DFT results

DFT (r2SCAN) predicts that a free-standing [001] nanowire (d = 1.07 nm) of IrSi (space group Pnma, no. 62) (40 atoms per unit cell, composition Ir20Si20) (remark: not checked against measurements) has a per-atom excess energy E_exc vs. bulk (0 K) of 0.758 eV/atom and a surface excess energy based on nominal area at 0 K of 2.30 J/m2.
PBEsol on rescaled r²SCAN geometries predicts that a free-standing [10-10] nanowire (d = 0.99 nm) of Al3Cu2 (space group P-3m1, no. 164) (38 atoms per unit cell, composition Al22Cu16) (remark: not checked against measurements; run without spin, though it may be magnetic) has an E − E_bulk per atom (0 K, μ of excess atoms set to that of metallic Cu) of 0.554 eV/atom and an excess energy per unit nominal surface area at 0 K with metallic copper as the reference for surplus atoms of 1.52 J/m2.
RPBE on rescaled r²SCAN geometries predicts that an isolated 1.75 nm thick (001) slab of Ni2Si (space group Pnma, no. 62) (30 atomic layers, Ni termination top and bottom, bulk-truncated d12(Ni–Si) = 0.64 Å) (remark: not checked against measurements) has a per-atom excess energy E_exc vs. bulk (0 K) of 0.138 eV/atom and a surface excess energy based on nominal area at 0 K of 1.75 J/m2.
PBEsol on rescaled r²SCAN geometries gives a free-standing [001] nanowire (d = 0.94 nm) of Al3Hf (space group I4/mmm, no. 139) (tI8 D0₂₂ lattice, 36 atoms per period along the axis, as Al27Hf9) (remark: not checked against measurements; partly reconstructed from the ideal cut; a lower structure may have been missed) a per-atom excess energy E_exc vs. bulk (0 K) of 0.890 eV/atom and a surface excess energy based on nominal area at 0 K of 1.97 J/m2.